Computed values

Pt3Co in Pm-3m, #221, Ti atom occupying a Pt lattice site, 1 of 24 replaced
functional: HSE12s
remark: doubtful
total spin moment m_s of the cell: 25.86 μB

Cu2AgY5 in I4/mcm, #140, neutral native Cu interstitial, 32 atoms per supercell, pure elements as reference
functional: HSE06
remark: doubtful: it includes the strain energy of another functional's geometry
formation energy E_f: 0.4 eV

ordered ZrW0.5Mo0.5C2 in P2/m, #10, neutral Zr-on-W antisite, 32 atoms per supercell, pure elements as reference
functional: PET-OMat-S (machine-learned potential)
formation energy E_f: -1.7 eV

Mg5NiZn4 in P4/mmm
functional: MS-PBEl
mean density of states in a window of roughly ±0.2 eV centred on E_F: 0.332 states/eV per atom

SnPd5 in Cmmm, #65, neutral Pd vacancy (site 1 of 3), 36-atom cell, Pd-rich growth conditions
functional: r2SCAN
formation energy E_f: 0.8 eV

Pb4CdTe5 in C2/m, (100) surface, 3.9 Å film
functional: r2SCAN+SOC
remark: doubtful: it includes the strain energy of another functional's geometry
surface energy: 0.3 J m⁻²

BeCN2, slab cut parallel to the (100) plane, slab thickness of about 9 Å, indexed in the ordered cell, C atoms nearest the surface replaced with Ge
functional: PBEsol
valence band maximum below the vacuum level: 4.9 eV

Sc3Ru3BP2 in P-62m, (10-10) surface, 22.6 Å film
functional: HSE06
remark: doubtful: it includes the strain energy of another functional's geometry
surface energy: 2.3 J m⁻²

PdTl2F6 in P-3m1, Pb substituting for Tl, 1 in 6
functional: PBEsol
calculated largest eigenvalue gap in the neighborhood of the Fermi level: 1.359 eV
calculated highest occupied to lowest unoccupied eigenvalue gap: 0.104 eV

(11-20) BiSnAu surface in P3m1, #156, slab thickness = 4.2 Å
functional: PBEsol
surface energy: 0.6 J m⁻²

Al2GaSc3N6 in P-3m1, #164, neutral Sc vacancy (site 2 of 2), 48 atoms per supercell, pure elements as reference
functional: r2SCAN
formation energy E_f: 9.6 eV

BiAg2Ca2Sb in Pmc21, #26
functional: TM
remark: doubtful: it includes the strain energy of another functional's geometry
E_form: -0.6 eV per atom

Al5Ag2Sr in Immm, #71
functional: r2SCAN+SOC
mean density of states in a window of roughly ±0.4 eV centred on E_F: 0.275 states/eV per atom

(110) FeMn2As surface in F-43m, #216, slab thickness = 4.0 Å
functional: PBEsol+SOC
surface energy: 2.0 J m⁻²

CuNiTe, slab cut parallel to the (001) plane, slab thickness of about 12 Å, indexed in the ordered cell, Cu atoms nearest the surface replaced with Ag
functional: LDA
workfunction: 4.3 eV

Ba3Y4O9 in R3, Eu substituting for Y (site 2 of 4), 1 in 8
functional: PBEsol
total spin moment m_s of the cell: 6 μB
largest on-site spin moment: 6.006 μB

AlY2MgN in P4/mmm, #123, neutral Mg-on-Al antisite, 40 atoms per supercell, pure elements as reference
functional: r2SCAN+SOC
remark: doubtful: it includes the strain energy of another functional's geometry
formation energy E_f: 1.3 eV

YLu2AlLa12O4 in Pmm2
functional: r2SCAN
calculated density: 6.705 g cm⁻³
mean NN distance: 2.770 Å
a: 5.122 Å
cell length b: 7.283 Å
lattice parameter c: 14.58 Å
average distance d_avg from Y to the 12 nearest atoms: 3.662 Å

Al2Ni, slab cut parallel to the (100) plane, ~8 Å thick ({100} of the parent tetragonal lattice), outermost Al replaced by Si
functional: HSE06
remark: doubtful
mean density of states in a window of roughly ±0.2 eV centred on E_F: 0.196 states/eV per atom

AlV8 in C2/m, #12
functional: r2SCAN
a: 9.462 Å
cell length b: 8.957 Å
lattice parameter c: 3.041 Å
calculated density: 5.912 g cm⁻³
mean NN distance: 2.546 Å
average distance d_avg from Al to the 14 nearest atoms: 2.814 Å

gamma-GaSe in R3m, Mg substituting for Ga (site 1 of 2), 1 in 14
functional: MACE-MPA-0+D3(BJ) (machine-learned potential)
substitution energy: -0.1 eV

SrMg2O3 in Immm, (010) surface, 4.1 Å film
functional: r2SCAN
surface energy: 1.0 J m⁻²

BaMg2Bi2 in I4/mmm
functional: PBEsol
lowest optical phonon frequency at Γ (imaginary shown as negative): 53.11 cm^-1

(010) sodium nickel oxide surface in Pmmn, #59, slab thickness = 6.8 Å
functional: HSE06
remark: doubtful: the run may have ended in a false, metastable or unconverged electronic or spin state
largest on-site spin moment: 0.848 μB

Al2Co3Cu in P4/mmm, #123
functional: PBEsol
net spin moment: 0.2 Bohr magnetons per atom

AuAlS2 in P2/c, (010) surface, 3.5 Å film
functional: PBEsol
E_vac − E_CBM: 3.6 eV

HgZn2SeTe2 in P3m1, Au substituting for Zn (site 2 of 4), 1 in 12
functional: PBEsol
remark: doubtful
total spin moment m_s of the cell: 0.169 μB
largest on-site spin moment: 0.012 μB

Li4Ca3Si2N6 in C2/m, neutral Li-on-Ca antisite (8-fold site), 30-atom cell
functional: r2SCAN
average outward breathing displacement of the defect's nearest neighbours: -0.025 Å
largest atomic shift in the host crystal: 0.200 Å

wurtzite zinc selenide in P63mc, #186, Ca atom occupying a Zn lattice site, 1 of 24 replaced
functional: r2SCAN
a: 4.030 Å
lattice parameter c: 6.595 Å
average distance from the dopant site to its 4 nearest neighbors: 2.759 Å
volumetric strain based on volume per atom: 1.911 %

(100) In2ZnGeN4 surface in I-42m, #121, slab thickness = 9.5 Å
functional: PBEsol
workfunction: 5.7 eV

ordered Ga0.4Al0.6P0.2As0.8 in Imm2, #44, neutral Al-on-As antisite (site 2 of 4), 30-atom host supercell
functional: r2SCAN
average outward breathing displacement of the defect's nearest neighbours: 0.070 Å
largest atomic shift in the host crystal: 0.132 Å

SnHf2 in I4/mcm, #140
functional: r2SCAN
mean atomic volume: 22 Å^3/atom